First-principles data

transition-state theory on optB88-vdW//r2SCAN+rVV10 run on a-Si3N4 slab terminated by NH2 (4.3 nm⁻²) and NH (4.3 nm⁻²), tetrakis(ethylmethylamido)hafnium adsorbed, in-plane cell area 2.33 nm² (remark: not checked against measurements; one patch of a glass that a learned potential made; the slab has a lower form) finished: Arrhenius activation energy Ea,des for desorption of the intact molecule, T = 250 °C = 1.25 eV, log10 of the first-order rate constant for molecular desorption in s⁻¹ at 150 °C = 6.4, log10 of the first-order rate constant for molecular desorption in s⁻¹ at 250 °C = 9.3, log10 of the first-order rate constant for molecular desorption in s⁻¹ at 350 °C = 11.2, log10 of the first-order rate constant for molecular desorption in s⁻¹ at 450 °C = 12.6
rev-vdW-DF2 run on Cl adlayer on δ-Ni2Si (100) with Ni termination, indexed with b < a < c, slab cell with a surface area of 1.05 nm² (remark: the surface itself rearranges; a forced packing, past saturation) finished: WF at 13.4 per nm² = 6.58 eV, adsorbate Bader charge, averaged over the adlayer, at 13.4 adsorbates/nm² = -0.48 e
r2SCAN+rVV10//rev-vdW-DF2 run on bond scission of adsorbed CH3C(O)CHC(O)O that gives CH3C(O)CHCO* and O* on copper (111) (remark: not checked against measurements) finished: reaction energy for separately adsorbed reactants and products = 0.89 eV
RPBE//rev-vdW-DF2 run on SiHN(C(CH3)(NCH3))(CH3) adsorbed on Ru(10-11) (remark: the same calculation in rev-vdW-DF2 missed its lab check; some starts fell apart, so it may be short-lived) finished: formation energy relative to CH4(g), NH3(g), SiH4(g) and H2(g) = 3.19 eV
HSE06 + Boltzmann transport with a constant mean free path run on hexagonal Pt5Ca (P6/mmm), r²SCAN geometry (remark: not checked against measurements) finished: transverse ordinary magnetoresistance Δρ/ρ0 (three-axis mean, B × mean free path = 100 T·nm) = 2.7 %, transverse ordinary magnetoresistance Δρ/ρ0 (three-axis mean, B × mean free path = 1000 T·nm) = 52 %, longitudinal orbital MR ratio [ρ(B) − ρ(0)]/ρ(0) at Bℓ = 100 T nm, three-axis mean = 1.0 %, longitudinal orbital MR ratio [ρ(B) − ρ(0)]/ρ(0) at Bℓ = 1000 T nm, three-axis mean = 13 %
r2SCAN with semicore states run on amorphous In-Ga-Zn oxide (In:Ga:Zn = 3:2:1), O atom (bonded to 2 In and 1 Zn at 1.90 to 2.08 Å), defect-free, quenched sample 1 (remark: such values missed their lab check; a learned potential made the glass) finished: C_Q (e²qQ/h) of ¹⁷O = 4.58 MHz
PBEsol on r2SCAN geometries run on O-enriched TiN(001)/monoclinic HfO2(010)/TiN(001) heterostructure (O excess of 3.7 nm⁻²), O vacancy (4.3 Å into the monoclinic HfO2(010) from the electrode's outer plane; nearest its centre are Hf at 2.2 Å, O at 2.3 Å and O at 2.5 Å) in a stack (remark: atoms' shifts narrowly missed their lab check; one small model of the interface; includes a wider rearrangement of the stack) finished: initial-state O 1s core-level shift (CLS) in binding energy due to the defect for a single atom at 2.7 Å from its centre (lower in value of 2 inequivalent sites there) = -0.02 eV, change in O 1s binding energy on introducing the defect (initial-state model, single atom, higher in value of 2 kinds of site 2.7 Å from the defect centre) = 0.06 eV, defect-induced initial-state Hf 4f core-level shift for one atom 2.9 Å from the defect center = 0.05 eV, defect-induced initial-state Hf 4f core-level shift for one atom 3.0 Å from the defect center = -0.05 eV, initial-state O 1s core-level shift (CLS) in binding energy due to the defect for a single atom at 3.1 Å from its centre (lower in value of 2 inequivalent sites there) = -0.05 eV, change in O 1s binding energy on introducing the defect (initial-state model, single atom, higher in value of 2 kinds of site 3.1 Å from the defect centre) = 0.06 eV
r2SCAN-D4//PBE0-D3(BJ) run on gas-phase reaction GaMe3(OMe2) → GaMe3 + Me2O (remark: this method missed its lab check) finished: bond dissociation enthalpy (BDE) at 298 K = 52.3 kJ/mol
r2SCAN with HSE06 band edges run on 4H-silicon carbide, Ag-on-C substitution (AgC), Wyckoff 2b site with 4 Si neighbours, mean distance 1.88 Å, under the most favourable growth conditions, Δμ_Ag = 0 eV and Δμ_C = -0.59 eV relative to the elemental phases (remark: not converged with the cell's size; not checked against measurements) finished: formation energy (charge +2, Fermi level at VBM) = 4.09 eV, formation energy (charge -1, Fermi level at VBM) = 11.08 eV, formation energy (charge -2, Fermi level at VBM) = 14.59 eV
r2SCAN-D4//ωB97X-D3(BJ) run on gaseous Zr(OMe)⁻, triplet, anion of: methoxozirconium (remark: the singlet is spin-contaminated, so the true gap is probably about twice this) finished: electronic energy difference (singlet minus triplet) = 0.14 eV
ωB97X-D3(BJ) run on gaseous Ni(CO)3(NMe3)⁺, doublet, cation of: tricarbonyl(trimethylamine)nickel finished: distance from the nickel centre to a ligand carbon atom = 1.959 Å, interatomic distance d(Ni-N) = 2.053 Å, C-Ni-C bond angle (min.) = 101 degrees, ∠(C–Ni–C)_max = 119 degrees, smallest carbon–nickel–nitrogen angle = 100 degrees, ∠(C–Ni–N)_max = 139 degrees
PBEsol on r2SCAN+rVV10 geometries run on rutile TiO2 codoped with 2 Sc_Ti and 1 W_Ti per 8 f.u., most stable arrangement identified, unstressed, Imm2 (No. 44), ideal rutile frame with a ≤ b (remark: not checked against measurements) finished: average a-axis dynamical effective charge of tungsten = 8.19 e, avg. W Born effective charge (BEC, bb component) = 8.19 e, mean Born effective charge Z*cc of W = 7.76 e, average a-axis dynamical effective charge of oxygen = -2.83 e, avg. O Born effective charge (BEC, bb component) = -2.83 e, mean Born effective charge Z*cc of O = -3.35 e